Simulation summary

Calculations on TaRuAs in F-43m with r2SCAN yield a directional harmonic mean hole mass ⟨1/mh*⟩⁻¹ of 0.618 m0. Calculations on ordered K0.5Rb0.5HI2 in I422 with LDA yield a directional harmonic mean hole mass ⟨1/mh*⟩⁻¹ of 0.669 m0, an isotropic shear modulus μ (Hill approximation) of 6.43 GPa, an E_VRH of 16.83 GPa, a Γ-point frequency of the computational cell's topmost phonon branch of 992.7 cm⁻¹, a ΔE_mix vs. I4/mcm RbHI2 and I4/mcm KHI2 of 2.687 meV/atom and a ν_VRH of 0.309. Calculations on ScAuO2 in P63/mmc (+0.5% biaxial strain in the (0001) plane) with PBEsol yield a directional harmonic mean hole mass ⟨1/mh*⟩⁻¹ of 0.622 m0, a strain energy Es of 0.376 meV/atom and an average in-plane stress (tensile positive) of 1.055 GPa. With LDA, we obtain for ordered KLiSe0.5S0.5 in Imma (remark: doubtful) a directional harmonic mean hole mass ⟨1/mh*⟩⁻¹ of 0.949 m0. Calculations on Cs6Ag3AuI2 in I4mm with r2SCAN yield a directional harmonic mean hole mass ⟨1/mh*⟩⁻¹ of 0.283 m0, a Γ-point frequency of the computational cell's topmost phonon branch of 73.43 cm⁻¹ and a ΔE_mix vs. P4/mmm Cs3Au2I and P4/mmm Cs3Ag2I of 1.612 meV/atom. With r2SCAN, we obtain for ordered Ba0.5Sr0.5AgSb0.5As0.5 in C2/m a directional harmonic mean hole mass ⟨1/mh*⟩⁻¹ of 0.074 m0 and a ΔE_mix vs. P-3m1 BaSrAg2Sb2 and P-3m1 BaSrAg2As2 of 10.25 meV/atom. With r2SCAN, we obtain for Be2Zn2STe3 in Pmm2 a directional harmonic mean hole mass ⟨1/mh*⟩⁻¹ of 0.319 m0. Calculations on CdBe3Se3Te in R3m with r2SCAN yield a directional harmonic mean hole mass ⟨1/mh*⟩⁻¹ of 0.407 m0. Calculations on Hg3Zn4Te7 in I-4m2 with r2SCAN yield a directional harmonic mean hole mass ⟨1/mh*⟩⁻¹ of 0.124 m0. With TM, we obtain for ordered SnS0.2Se0.6Te0.2 in R3m (remark: doubtful: the gap is so narrow that the bands may be inverted) a directional harmonic mean hole mass ⟨1/mh*⟩⁻¹ of 0.317 m0. Calculations on AgAuAs2O4 in Pm with optB88-vdW (remark: doubtful) yield a directional harmonic mean hole mass ⟨1/mh*⟩⁻¹ of 0.749 m0. With optB88-vdW, we obtain for scandium aluminate in R32 (remark: doubtful) a directional harmonic mean hole mass ⟨1/mh*⟩⁻¹ of 1.793 m0. Calculations on Al4P2AsSb in I-4 with PBEsol yield a directional harmonic mean hole mass ⟨1/mh*⟩⁻¹ of 0.275 m0, an isotropic shear modulus μ (Hill approximation) of 39.12 GPa, an E_VRH of 99.64 GPa, a C11 of 109.3 GPa, a C12 of 55.18 GPa and a C13 of 55.87 GPa. With v2-sregTM, we obtain for LiCdSBr in P3m1 (remark: doubtful) a directional harmonic mean hole mass ⟨1/mh*⟩⁻¹ of 0.480 m0. With PBEsol, we obtain for CsYIn2Br6 in R3 a directional harmonic mean hole mass ⟨1/mh*⟩⁻¹ of 0.848 m0, an isotropic shear modulus μ (Hill approximation) of 1.95 GPa, an E_VRH of 5.57 GPa, a C11 of 17.67 GPa, a C12 of 15.95 GPa and a C13 of 10.35 GPa. With PBEsol, we obtain for In2ScAsS3 in Cm (remark: doubtful) a directional harmonic mean hole mass ⟨1/mh*⟩⁻¹ of 0.386 m0. Calculations on SrSiAsP in I2_12_12_1 with HSE06 yield a directional harmonic mean hole mass ⟨1/mh*⟩⁻¹ of 0.343 m0 and a ΔE_mix vs. I-42d SrSiAs2 and I-42d SrSiP2 of 6.290 meV/atom. With r2SCAN, we obtain for Bi6S2Se2Te5 in C2/m a directional harmonic mean hole mass ⟨1/mh*⟩⁻¹ of 0.242 m0. With TPSS, we obtain for KLiPdO2 in C2/m (remark: doubtful) a directional harmonic mean hole mass ⟨1/mh*⟩⁻¹ of 2.361 m0. Calculations on Sr4PbS5 in I4/mmm with PBEsol yield a directional harmonic mean hole mass ⟨1/mh*⟩⁻¹ of 0.224 m0, an isotropic shear modulus μ (Hill approximation) of 33.07 GPa, an E_VRH of 82.53 GPa, a C11 of 97.96 GPa and a C12 of 47.58 GPa. Calculations on LaYO2Te in I4mm with LDA (VWN) yield a directional harmonic mean hole mass ⟨1/mh*⟩⁻¹ of 0.462 m0. With PBEsol, we obtain for ordered NaMg0.5Cd0.5As in P-4m2 (remark: doubtful: the gap is so narrow that the bands may be inverted) a directional harmonic mean hole mass ⟨1/mh*⟩⁻¹ of 0.089 m0. With r2SCAN+D3(BJ), we obtain for HfPt2Se5Te in Cm (remark: doubtful) a directional harmonic mean hole mass ⟨1/mh*⟩⁻¹ of 0.716 m0. With PBEsol, we obtain for MgCd4ZnS6 in P3m1 a directional harmonic mean hole mass ⟨1/mh*⟩⁻¹ of 0.410 m0, an isotropic shear modulus μ (Hill approximation) of 18.69 GPa, an E_VRH of 50.96 GPa, a C11 of 86.50 GPa and a C12 of 50.76 GPa. With PBEsol, we obtain for Zn2ScGa3O8 in R-3m a directional harmonic mean hole mass ⟨1/mh*⟩⁻¹ of 1.522 m0, an isotropic shear modulus μ (Hill approximation) of 75.79 GPa, an E_VRH of 199.0 GPa, a C11 of 293.4 GPa and a C12 of 125.4 GPa. With r2SCAN+D3(BJ), we obtain for Ga2Ge2O7 in C2/m a directional harmonic mean hole mass ⟨1/mh*⟩⁻¹ of 1.844 m0. Calculations on Sc2BiSb5S12 in P1 with LDA (remark: doubtful) yield a directional harmonic mean hole mass ⟨1/mh*⟩⁻¹ of 0.592 m0. Calculations on AuInTe2 in P1 with optB88-vdW yield a directional harmonic mean hole mass ⟨1/mh*⟩⁻¹ of 0.963 m0. With HSE06, we obtain for ordered AlP0.25As0.5Sb0.25 in P-4m2 (remark: doubtful) a directional harmonic mean hole mass ⟨1/mh*⟩⁻¹ of 0.277 m0. With r2SCAN+D3(BJ), we obtain for Ag2HgSnS2Te2 in C2 (remark: doubtful: the gap is so narrow that the bands may be inverted) a directional harmonic mean hole mass ⟨1/mh*⟩⁻¹ of 0.347 m0. Calculations on Sc3In2AgSe8 in R3m with r2SCAN yield a directional harmonic mean hole mass ⟨1/mh*⟩⁻¹ of 0.542 m0. Calculations on ordered Mg0.5Cd0.25Zn0.25O in P-4m2 with rMS-RPBEl yield a directional harmonic mean hole mass ⟨1/mh*⟩⁻¹ of 0.779 m0.